Relaxed structures from a DFT study of N on B's site at the perfect screw dislocation in BN (F-43m)

They can include metastable forms and reference structures, such as a clean host or a free molecule. Learned potentials proposed many of the starting structures, and made any amorphous part.

The defect in the dipole's cell (B287N289, charge -2), relaxed in r2SCAN:
576
Lattice="13.5706 -12.5353 1.2763 13.1723 12.5353 -1.2763 0 0 10.2107" pbc="T T T"
N 7.884 5.991 -0.601
B 9.377 6.502 -0.474
N 10.881 3.887 -0.35
N 16.788 6.033 -0.364
B 18.268 6.562 -0.441
N 9.378 8.043 -0.45
N 15.321 3.931 -0.277
B 12.359 4.42 -0.309
B 16.798 4.467 -0.334
N 12.35 5.982 -0.333
B 13.825 6.52 -0.311
N 13.817 8.083 -0.285
B 10.851 8.581 -0.335
B 15.285 8.622 -0.28
N 13.876 1.823 -0.157
B 15.341 2.363 -0.192
N 10.85 10.131 -0.249
N 15.265 10.189 -0.201
B 12.296 10.679 -0.167
N 12.474 -0.288 0.03
N 16.89 -0.236 0.037
B 9.506 0.199 0.01
B 25.054 0.22 0.029
B 2.733 0.286 0.024
B 13.921 0.254 -0.016
B 18.362 0.339 -0.029
B 16.926 -1.81 0.197
N 8.15 -0.379 0.244
B 7.046 0.392 0.243
N 2.701 1.852 0.168
N 11.045 -2.394 0.252
B 4.151 2.4 0.251
N 4.153 3.952 0.34
B 19.944 -3.902 0.515
N 19.932 -2.356 0.464
B 8.083 -1.853 0.479
N 7.127 1.868 0.508
B 21.937 2.345 0.522
N 22.024 3.939 0.511
B 5.633 4.478 0.459
B 7.13 6.537 0.607
N 20.506 2.023 0.712
B 6.575 -3.892 0.761
N 6.571 -2.327 0.811
B 21.455 -1.861 0.784
B 8.649 2.335 0.794
N 8.64 3.894 0.767
B 19.02 4.488 0.805
N 10.125 5.969 0.849
N 19.012 6.048 0.788
N 5.088 -4.409 0.858
N 17.535 3.957 0.928
B 10.132 4.413 0.868
B 11.605 6.502 0.923
B 16.045 6.543 0.937
N 21.452 -0.391 1.009
B 17.552 2.387 1.019
N 13.105 3.905 0.998
B 14.58 4.442 0.991
N 14.569 6.008 0.964
N 11.601 8.058 0.951
N 16.035 8.11 0.962
B 13.068 8.599 1.004
B 3.548 -1.804 1.081
N 11.662 1.799 1.08
N 16.078 1.849 1.104
B 13.125 2.339 1.08
N 13.055 10.16 1.084
B 14.505 10.706 1.12
N 25.842 -0.293 1.248
N 10.289 -0.314 1.343
N 14.665 -0.264 1.298
N 19.021 -0.295 1.332
N 3.494 -0.232 1.252
B 11.718 0.227 1.266
B 22.778 0.206 1.308
B 0.532 0.253 1.294
B 4.917 0.327 1.332
B 16.116 0.279 1.253
B 14.704 -1.831 1.431
N 11.843 -10.742 1.48
B 13.298 -10.201 1.477
B 13.26 -3.936 1.549
N 13.247 -2.372 1.469
B 10.297 -1.874 1.525
N 4.902 1.882 1.524
N 13.291 -8.632 1.556
B 14.757 -8.094 1.56
N 14.754 -6.532 1.587
B 11.793 -6.03 1.633
B 16.227 -5.996 1.611
N 11.793 -4.468 1.604
N 16.217 -4.441 1.588
B 17.694 -3.912 1.631
N 17.659 -2.365 1.551
B 19.126 -1.831 1.586
N 22.761 1.791 1.625
B 24.229 2.312 1.557
B 10.315 -8.114 1.689
N 10.322 -6.546 1.707
N 8.835 -2.41 1.7
B 6.362 2.414 1.708
N 19.207 -6.512 1.759
B 8.827 -3.943 1.772
N 20.364 -0.102 1.811
N 6.385 3.946 1.784
B 7.33 -5.989 1.945
N 20.7 -4.454 1.879
B 21.252 4.451 1.87
N 7.33 -4.429 1.954
B 19.806 2.383 2.03
N 19.756 3.975 2.035
B 7.884 4.442 1.955
N 7.885 5.991 1.953
B 22.2 -3.949 2.061
N 22.209 -2.436 2.13
B 9.378 6.502 2.079
B 18.27 6.559 2.113
N 9.382 8.042 2.105
B 4.338 -3.893 2.196
B 5.785 -1.789 2.246
N 9.427 1.781 2.23
N 10.881 3.886 2.202
B 12.359 4.42 2.243
B 16.799 4.465 2.216
N 12.35 5.982 2.22
N 16.788 6.032 2.19
B 13.825 6.52 2.242
B 10.853 8.581 2.217
N 4.317 -2.321 2.277
B 23.66 -1.869 2.307
N 18.285 1.857 2.283
B 10.898 2.319 2.282
N 15.321 3.93 2.276
N 13.817 8.083 2.268
B 15.285 8.622 2.273
N 10.853 10.132 2.305
N 13.875 1.823 2.397
B 15.34 2.362 2.359
N 15.266 10.19 2.352
B 12.299 10.68 2.385
N 1.297 -0.262 2.528
N 23.663 -0.317 2.495
N 5.694 -0.2 2.531
B 13.917 0.254 2.536
B 18.261 0.288 2.515
N 12.472 -0.289 2.584
N 16.836 -0.251 2.577
B 9.506 0.199 2.563
B 25.07 0.223 2.567
B 2.733 0.286 2.576
N 14.064 -10.713 2.709
B 15.516 -10.169 2.744
B 12.5 -1.855 2.722
B 16.908 -1.822 2.747
N 2.701 1.852 2.72
N 15.508 -8.606 2.826
N 14.003 -4.454 2.838
B 15.472 -3.919 2.831
N 11.044 -2.394 2.805
N 15.448 -2.356 2.753
N 8.15 -0.379 2.798
B 7.046 0.392 2.796
B 4.152 2.4 2.803
N 11.068 -8.644 2.908
B 12.536 -8.118 2.864
B 16.976 -8.066 2.881
N 12.538 -6.55 2.888
N 16.975 -6.512 2.91
B 14.008 -6.017 2.863
B 11.047 -3.952 2.892
N 4.154 3.953 2.893
B 9.57 -6.026 3.03
B 18.458 -5.982 2.987
N 9.573 -4.473 3.006
N 18.45 -4.434 2.967
N 19.933 -2.373 3.027
B 8.082 -1.853 3.032
B 22.001 2.327 3.039
B 5.634 4.479 3.012
B 19.945 -3.902 3.075
N 7.127 1.868 3.06
N 22.012 3.911 3.066
N 8.083 -6.519 3.156
B 20.46 0.317 3.203
B 7.132 6.537 3.161
B 6.575 -3.893 3.315
N 20.517 1.889 3.289
B 8.649 2.335 3.347
N 8.641 3.894 3.32
B 19.026 4.471 3.348
N 19.014 6.038 3.343
N 5.088 -4.41 3.413
N 6.571 -2.327 3.365
B 21.479 -1.842 3.36
B 10.132 4.413 3.421
N 10.126 5.968 3.402
N 17.539 3.949 3.476
B 14.58 4.441 3.543
N 14.569 6.007 3.517
B 11.605 6.501 3.476
B 16.046 6.542 3.489
N 11.602 8.057 3.505
N 16.035 8.11 3.515
B 3.549 -1.804 3.634
N 11.662 1.799 3.634
B 13.125 2.338 3.633
B 17.557 2.382 3.555
N 13.106 3.905 3.551
B 13.069 8.598 3.557
N 13.057 10.16 3.637
N 21.579 -0.413 3.668
N 16.082 1.846 3.656
B 14.507 10.706 3.673
N 25.848 -0.291 3.8
N 3.494 -0.232 3.804
N 19.043 -0.223 3.826
B 11.718 0.226 3.82
B 0.537 0.254 3.846
B 16.108 0.277 3.808
N 10.289 -0.315 3.896
N 14.662 -0.265 3.856
B 22.87 0.182 3.867
B 4.917 0.327 3.885
N 11.849 -10.736 4.028
B 13.301 -10.198 4.027
N 13.245 -2.373 4.023
B 14.703 -1.833 3.987
N 13.293 -8.629 4.108
B 14.759 -8.092 4.113
N 14.756 -6.529 4.14
N 16.222 -4.433 4.141
B 13.259 -3.937 4.103
N 17.675 -2.338 4.1
B 10.297 -1.875 4.079
B 19.151 -1.778 4.107
N 4.902 1.882 4.077
B 10.315 -8.122 4.241
B 11.792 -6.033 4.185
B 16.23 -5.991 4.164
N 11.791 -4.471 4.157
B 17.703 -3.897 4.181
N 22.796 1.785 4.168
N 10.318 -6.554 4.26
N 19.209 -6.511 4.312
B 8.827 -3.944 4.325
N 8.835 -2.411 4.254
B 6.362 2.414 4.261
N 6.386 3.946 4.337
N 20.706 -4.455 4.434
B 21.258 4.437 4.419
B 7.33 -5.994 4.497
N 7.329 -4.433 4.508
B 7.885 4.442 4.508
N 7.886 5.991 4.507
B 22.208 -3.954 4.617
B 19.778 2.38 4.613
N 19.767 3.945 4.582
B 9.379 6.5 4.634
B 4.338 -3.894 4.748
N 22.227 -2.439 4.696
N 16.789 6.028 4.741
B 18.271 6.554 4.663
N 9.383 8.04 4.66
N 4.317 -2.321 4.83
B 5.785 -1.79 4.799
N 9.428 1.781 4.783
N 18.291 1.871 4.839
B 10.899 2.318 4.835
N 10.881 3.886 4.755
N 15.323 3.929 4.828
B 12.359 4.42 4.796
B 16.8 4.461 4.766
N 12.351 5.982 4.773
B 13.825 6.519 4.794
N 13.817 8.083 4.821
B 10.856 8.577 4.772
B 15.285 8.622 4.825
B 23.674 -1.882 4.867
B 15.342 2.362 4.91
N 10.858 10.127 4.861
N 15.265 10.19 4.905
B 12.304 10.678 4.941
B 18.318 0.314 5.02
N 13.877 1.822 4.95
N 1.299 -0.262 5.082
N 12.473 -0.289 5.139
N 23.685 -0.325 5.063
N 5.694 -0.201 5.084
N 16.866 -0.24 5.129
B 9.506 0.198 5.117
B 25.091 0.221 5.126
B 2.735 0.286 5.128
B 13.918 0.253 5.091
N 14.068 -10.711 5.26
B 15.519 -10.167 5.295
N 15.458 -2.35 5.306
B 12.5 -1.855 5.276
B 16.923 -1.806 5.296
B 7.046 0.392 5.349
N 2.703 1.853 5.272
B 11.08 -10.222 5.382
N 15.51 -8.604 5.378
B 12.541 -8.115 5.417
B 16.978 -8.063 5.433
N 12.54 -6.548 5.44
B 14.011 -6.014 5.416
N 14.006 -4.451 5.39
B 11.047 -3.953 5.445
B 15.478 -3.913 5.383
N 11.044 -2.396 5.358
N 8.15 -0.38 5.351
B 4.152 2.401 5.356
N 4.155 3.954 5.446
N 11.074 -8.644 5.46
N 16.978 -6.507 5.463
B 18.461 -5.977 5.538
N 18.458 -4.422 5.518
B 9.57 -6.031 5.582
N 9.572 -4.477 5.559
B 19.951 -3.893 5.618
N 19.953 -2.344 5.575
B 8.082 -1.854 5.585
N 7.127 1.867 5.613
B 22.026 2.318 5.576
N 22.013 3.898 5.615
B 5.634 4.48 5.564
N 8.083 -6.531 5.707
B 7.132 6.539 5.712
B 6.575 -3.895 5.866
N 6.571 -2.329 5.917
B 21.461 -1.858 5.901
N 20.513 1.858 5.852
B 8.649 2.335 5.9
N 8.641 3.893 5.873
B 19.024 4.466 5.903
N 19.016 6.031 5.89
N 5.089 -4.413 5.965
N 17.54 3.949 6.03
B 10.132 4.412 5.974
N 10.126 5.967 5.955
B 11.606 6.5 6.029
B 16.045 6.542 6.041
B 20.43 0.383 6.109
B 17.553 2.387 6.115
N 13.106 3.905 6.104
B 14.58 4.441 6.095
N 14.569 6.007 6.069
N 11.603 8.055 6.059
N 16.035 8.109 6.066
B 13.069 8.597 6.111
B 3.548 -1.804 6.187
N 21.532 -0.392 6.151
N 11.663 1.799 6.187
N 16.087 1.848 6.21
B 13.127 2.338 6.186
N 13.056 10.159 6.192
B 14.506 10.705 6.227
N 10.289 -0.315 6.449
N 14.673 -0.263 6.408
N 25.855 -0.293 6.357
N 3.494 -0.231 6.358
N 19.078 -0.213 6.396
B 11.719 0.226 6.373
B 22.88 0.189 6.384
B 0.541 0.254 6.402
B 4.917 0.327 6.438
B 16.125 0.281 6.358
B 14.71 -1.83 6.539
N 11.862 -10.737 6.58
B 13.31 -10.197 6.579
N 13.249 -2.372 6.576
B 10.297 -1.875 6.631
N 4.902 1.882 6.63
N 13.297 -8.628 6.66
B 14.762 -8.09 6.665
N 14.759 -6.526 6.692
B 11.793 -6.033 6.738
B 16.233 -5.988 6.716
N 11.792 -4.471 6.71
N 16.228 -4.428 6.693
B 13.262 -3.935 6.655
B 17.709 -3.892 6.734
N 17.69 -2.329 6.654
B 19.168 -1.788 6.681
N 22.806 1.776 6.701
B 10.321 -8.125 6.793
N 10.318 -6.558 6.813
N 8.835 -2.412 6.806
B 6.362 2.414 6.814
N 19.21 -6.508 6.864
B 8.827 -3.946 6.877
N 6.385 3.946 6.889
B 7.332 -5.999 7.048
N 20.705 -4.448 6.984
B 21.259 4.436 6.975
N 7.33 -4.436 7.059
N 19.766 3.95 7.135
B 7.884 4.442 7.06
N 7.885 5.991 7.058
B 22.205 -3.95 7.167
N 22.216 -2.426 7.24
B 19.759 2.401 7.21
B 9.378 6.501 7.185
B 18.269 6.56 7.213
N 9.38 8.043 7.209
B 4.338 -3.894 7.299
N 9.428 1.781 7.336
N 10.881 3.886 7.308
B 12.359 4.42 7.349
B 16.798 4.465 7.321
N 12.351 5.982 7.325
N 16.788 6.031 7.293
B 13.826 6.519 7.347
B 10.853 8.579 7.324
N 4.317 -2.321 7.382
B 23.67 -1.879 7.416
B 5.785 -1.79 7.351
N 18.29 1.876 7.401
B 10.899 2.318 7.388
N 15.323 3.93 7.38
N 13.817 8.082 7.374
B 15.285 8.622 7.378
N 10.85 10.129 7.412
N 13.879 1.823 7.503
B 15.343 2.362 7.465
N 15.266 10.189 7.458
B 12.296 10.678 7.494
N 1.297 -0.262 7.637
N 23.667 -0.326 7.6
N 5.694 -0.2 7.637
B 13.925 0.255 7.644
B 18.321 0.32 7.606
N 12.477 -0.288 7.691
N 16.88 -0.237 7.685
B 9.506 0.198 7.669
B 25.081 0.222 7.676
B 2.733 0.286 7.683
N 14.072 -10.711 7.814
B 15.52 -10.167 7.849
B 12.502 -1.854 7.828
N 2.702 1.853 7.826
B 11.087 -10.223 7.932
N 15.511 -8.603 7.931
N 14.008 -4.45 7.942
B 15.481 -3.911 7.936
N 11.045 -2.395 7.91
N 15.464 -2.347 7.858
B 16.932 -1.805 7.853
N 8.15 -0.38 7.902
B 7.046 0.392 7.901
B 4.151 2.4 7.909
N 11.075 -8.646 8.011
B 12.543 -8.116 7.969
B 16.979 -8.063 7.986
N 12.541 -6.548 7.993
N 16.979 -6.506 8.015
B 14.012 -6.013 7.968
B 11.048 -3.953 7.997
N 4.154 3.953 7.998
B 9.571 -6.032 8.135
B 18.461 -5.977 8.091
N 9.573 -4.477 8.111
N 18.458 -4.421 8.071
N 19.947 -2.338 8.126
B 8.082 -1.854 8.137
B 22.015 2.328 8.15
B 5.633 4.478 8.116
B 19.95 -3.894 8.173
N 7.127 1.868 8.166
N 22.014 3.903 8.168
N 8.084 -6.532 8.258
B 7.13 6.537 8.264
B 6.575 -3.894 8.417
N 20.517 1.877 8.413
N 8.64 3.894 8.425
N 19.012 6.048 8.437
N 5.088 -4.411 8.514
N 6.571 -2.328 8.468
B 21.457 -1.849 8.455
B 8.649 2.335 8.452
B 10.132 4.413 8.526
B 19.015 4.493 8.458
N 10.125 5.968 8.507
N 17.535 3.958 8.582
B 14.58 4.442 8.649
N 14.57 6.007 8.622
B 11.605 6.501 8.581
B 16.045 6.543 8.594
N 11.601 8.057 8.61
N 16.035 8.11 8.619
B 3.548 -1.804 8.739
N 21.527 -0.389 8.693
N 11.662 1.799 8.738
B 13.126 2.338 8.738
B 17.551 2.395 8.682
N 13.106 3.905 8.656
B 13.068 8.598 8.663
N 13.055 10.16 8.743
B 20.439 0.41 8.772
N 16.086 1.85 8.764
B 14.505 10.705 8.779
N 25.836 -0.294 8.912
N 3.494 -0.232 8.91
B 11.719 0.227 8.925
B 22.862 0.199 8.943
B 16.135 0.282 8.919
N 10.289 -0.314 9.001
N 14.678 -0.262 8.961
N 19.087 -0.202 8.97
B 0.53 0.254 8.957
B 4.917 0.327 8.99
N 11.861 -10.739 9.131
B 13.307 -10.198 9.132
N 13.25 -2.371 9.127
B 14.711 -1.829 9.091
N 13.296 -8.629 9.213
B 14.76 -8.091 9.218
N 14.758 -6.527 9.245
N 16.227 -4.429 9.246
B 13.262 -3.935 9.207
N 17.69 -2.329 9.208
B 10.297 -1.874 9.183
N 22.806 1.774 9.249
N 4.901 1.882 9.183
B 10.32 -8.124 9.347
B 11.793 -6.033 9.291
B 16.232 -5.99 9.269
N 11.793 -4.47 9.262
B 17.708 -3.894 9.288
B 19.172 -1.79 9.251
N 10.318 -6.556 9.365
N 19.209 -6.511 9.416
B 8.827 -3.944 9.429
N 8.835 -2.411 9.358
B 6.362 2.414 9.366
N 6.385 3.946 9.442
N 20.701 -4.452 9.535
B 21.253 4.456 9.535
B 7.331 -5.991 9.6
N 7.33 -4.431 9.61
B 7.884 4.442 9.612
B 22.201 -3.952 9.718
N 19.752 4.003 9.671
N 22.208 -2.432 9.786
B 19.765 2.454 9.787
B 4.338 -3.893 9.852
N 4.317 -2.321 9.935
B 5.785 -1.789 9.904
N 9.427 1.782 9.888
B 10.899 2.319 9.94
B 23.657 -1.877 9.972
N 18.286 1.894 9.954
N 1.295 -0.263 10.188
N 23.627 -0.332 10.164
N 5.694 -0.2 10.189
N 14.065 -10.713 10.368
B 15.516 -10.169 10.403
N 15.458 -2.349 10.409
B 12.501 -1.854 10.38
B 11.074 -10.224 10.487
N 15.508 -8.606 10.484
B 12.539 -8.117 10.522
B 16.976 -8.065 10.538
N 12.54 -6.548 10.545
B 14.01 -6.015 10.521
N 14.006 -4.451 10.495
B 11.048 -3.951 10.549
B 15.477 -3.914 10.489
N 11.073 -8.644 10.564
N 16.976 -6.511 10.568
B 18.458 -5.982 10.644
N 18.452 -4.431 10.624
B 9.571 -6.025 10.688
N 9.574 -4.473 10.663
N 8.085 -6.517 10.809
